Calculated properties

Li2HgSiO4 [I-42m] by r2SCAN → mass density 5.75 g/cm^3, cohesive energy E$_{c}$ 4.59 eV per atom
YScBrCl$_{2}$ [C2/m] by r2SCAN+rVV10 → mass density 3.52 g/cm^3, formation energy with respect to competing phases 19 meV/atom, cohesive energy E$_{c}$ 4.53 eV per atom
Sc$_{2}$TcPd [P4/mmm] by r2SCAN → mass density 7.07 g/cm^3, formation energy with respect to competing phases 22 meV/atom, cohesive energy E$_{c}$ 5.19 eV per atom, density of states at the Fermi level 0.84 per eV per atom
LuTaN$_{2}$ [P6$_{3}$/mmc] by r2SCAN → mass density 13.81 g/cm^3, formation energy with respect to competing phases -13 meV/atom, cohesive energy E$_{c}$ 7.19 eV per atom, density of states at the Fermi level 0.01 per eV per atom
AgAlCl$_{4}$ [Pc] by r2SCAN+rVV10 → mass density 2.94 g/cm^3, formation energy with respect to competing phases 8 meV/atom, cohesive energy E$_{c}$ 3.48 eV per atom
Na$_{2}$BH$_{4}$ [P3m1] by r2SCAN → mass density 0.98 g/cm^3, cohesive energy E$_{c}$ 2.79 eV per atom, density of states at the Fermi level 0.109 per eV per atom
YAg$_{2}$ [I4/mmm] by r2SCAN → mass density 7.94 g/cm^3, formation energy with respect to competing phases -34 meV/atom, cohesive energy E$_{c}$ 3.60 eV per atom, density of states at the Fermi level 0.38 per eV per atom
ThCo$_{3}$Ni$_{2}$ [P6/mmm] by r2SCAN → mass density 10.39 g/cm^3, formation energy with respect to competing phases 5 meV/atom, cohesive energy E$_{c}$ 5.10 eV per atom, density of states at the Fermi level 0.79 per eV per atom
K$_{3}$InP$_{2}$ [Ibam] by r2SCAN+rVV10 → mass density 2.64 g/cm^3, formation energy with respect to competing phases -21 meV/atom, cohesive energy E$_{c}$ 2.61 eV per atom [experiment: density 2.58 g/cm³ (orthorhombic, X-ray density)]
AcSbTe [I4/mmm] by rev-vdW-DF2 → mass density 7.85 g/cm^3, formation energy with respect to competing phases 17 meV/atom, density of states at the Fermi level 0.22 per eV per atom
HfAl$_{2}$ [Fd-3m] by r2SCAN → mass density 7.52 g/cm^3, formation energy with respect to competing phases -47 meV/atom, cohesive energy E$_{c}$ 5.02 eV per atom, density of states at the Fermi level 0.23 per eV per atom [experiment: HfAl2 (P63/mmc): density 7.532 g/cm³ (X-ray)]
ThBr2Cl2 [C2/m] by r2SCAN+D4 → mass density 4.52 g/cm^3, formation energy with respect to competing phases 34 meV/atom
KPtTl [F-43m] by r2SCAN → mass density 7.69 g/cm^3, formation energy with respect to competing phases 253 meV/atom, density of states at the Fermi level 0.50 per eV per atom
TaBe$_{2}$ [P6/mmm] by r2SCAN → mass density 9.70 g/cm^3, cohesive energy E$_{c}$ 5.41 eV per atom, density of states at the Fermi level 0.303 per eV per atom [experiment: TaBe2 (Fd-3m): density 9.577 g/cm³ (X-ray density)]
BaGa$_{2}$Si$_{2}$O$_{8}$ [C2/c] by r2SCAN → mass density 3.99 g/cm^3, formation energy with respect to competing phases 10 meV/atom, cohesive energy E$_{c}$ 5.84 eV per atom
GdTi$_{3}$H$_{8}$ [Pm-3m] by r2SCAN → mass density 5.04 g/cm^3, formation energy with respect to competing phases 69 meV/atom, cohesive energy E$_{c}$ 3.59 eV per atom, density of states at the Fermi level 0.25 per eV per atom
BaAu [Pm-3m] by r2SCAN → mass density 8.75 g/cm^3, formation energy with respect to competing phases 27 meV/atom, cohesive energy E$_{c}$ 3.49 eV per atom, density of states at the Fermi level 0.81 per eV per atom
LiSc$_{4}$Ru$_{2}$Al [P4/mmm] by r2SCAN → mass density 4.73 g/cm^3, formation energy with respect to competing phases 14 meV/atom, cohesive energy E$_{c}$ 4.72 eV per atom, density of states at the Fermi level 0.60 per eV per atom
TlBi [Fm-3m] by r2SCAN → mass density 10.60 g/cm^3, formation energy with respect to competing phases 199 meV/atom, cohesive energy E$_{c}$ 2.01 eV per atom, density of states at the Fermi level 0.66 per eV per atom
scheelite-type BaMoO4 [I41/a] by r2SCAN → mass density 4.91 g/cm^3, cohesive energy E$_{c}$ 5.93 eV per atom [experiment: density 4.975 g/cm³ (298 K)]
LiCaTl [Pnma] by r2SCAN → mass density 5.43 g/cm^3, formation energy with respect to competing phases 19 meV/atom, cohesive energy E$_{c}$ 2.28 eV per atom, density of states at the Fermi level 0.51 per eV per atom
KAu$_{2}$ [Fd-3m] by r2SCAN → mass density 10.68 g/cm^3, formation energy with respect to competing phases 8 meV/atom, cohesive energy E$_{c}$ 2.89 eV per atom, density of states at the Fermi level 0.28 per eV per atom
Li$_{2}$PtSn [P4$_{2}$/mmc], NM calculation by r2SCAN → mass density 8.58 g/cm^3, cohesive energy E$_{c}$ 3.68 eV per atom, density of states at the Fermi level 0.238 per eV per atom
CsLiMoO4 [F-43m] by r2SCAN → mass density 3.34 g/cm^3, formation energy with respect to competing phases 7 meV/atom, cohesive energy E$_{c}$ 5.07 eV per atom
Cs$_{3}$RhClF$_{5}$ [Cm] by r2SCAN+rVV10 → mass density 4.57 g/cm^3, cohesive energy E$_{c}$ 3.89 eV per atom
Na5BiO5 [C2/m] by r2SCAN → mass density 4.44 g/cm^3, formation energy with respect to competing phases -23 meV/atom, cohesive energy E$_{c}$ 3.50 eV per atom
La$_{2}$AgSBr$_{5}$ [Pm] by r2SCAN → mass density 5.05 g/cm^3, cohesive energy E$_{c}$ 4.17 eV per atom
SrNbO$_{2}$N [Ima2] by r2SCAN → mass density 5.59 g/cm^3, formation energy with respect to competing phases -38 meV/atom, cohesive energy E$_{c}$ 6.29 eV per atom
TaNiTe$_{5}$ [Cmcm] by r2SCAN+rVV10 → mass density 7.80 g/cm^3, formation energy with respect to competing phases -21 meV/atom, cohesive energy E$_{c}$ 4.01 eV per atom, density of states at the Fermi level 0.27 per eV per atom
TmPt$_{4}$Al [P4/mmm], NM calculation by r2SCAN → mass density 16.98 g/cm^3, density of states at the Fermi level 0.195 per eV per atom
LiGe [I4$_{1}$/a] by r2SCAN → mass density 3.87 g/cm^3, formation energy with respect to competing phases -21 meV/atom, cohesive energy E$_{c}$ 3.03 eV per atom, density of states at the Fermi level 0.06 per eV per atom [experiment: density 3.75 g/cm³]
Ag$_{2}$HgSeBr$_{2}$ [Cmc2$_{1}$] by r2SCAN+rVV10 → mass density 6.83 g/cm^3, formation energy with respect to competing phases 24 meV/atom, cohesive energy E$_{c}$ 2.49 eV per atom